L12 Pt3Fe (Pm-3m) | GGA-PBEsol (remark: not the ground state) | B0 260 GPa